cubic K₃HgCl₃ in Pm-3m
functional: a fit to the RPA's screening (on r²SCAN's bands)
inverse screening length: 1.17 Å⁻¹

cubic Fe₈N₇ in F-43m
functional: r2SCAN
maximum atomic magnetic moment μ_max: 3.16 Bohr magnetons
saturation magnetisation μ_0M_s: 0.00 T
absolute DOS spin polarization at EF: 0.0 %
energy advantage of parallel spin alignment over the best alternative arrangement: -133.2 meV per magnetic atom

orthorhombic TlCuHfSe₃ in Cmcm
functional: PBE
formation energy per atom: -0.85 eV atom⁻¹

CoRe2O8 in Cm
functional: r²SCAN+U
calculated Eg: 3.21 eV

tetragonal ThOsAl₂P in I4mm
functional: r2SCAN
bulk elastic modulus: 109 GPa

triclinic Te₄Se₅ in P1
functional: r²SCAN+rVV10
net magnetic moment μ: 0.00 μ_B/atom

hexagonal YFe₃NiB in P6/mmm
functional: r2SCAN
formation energy per atom: -0.20 eV atom⁻¹

Ta3C2N in P63mc
functional: r2SCAN
net magnetic moment μ: 0.00 μ_B/atom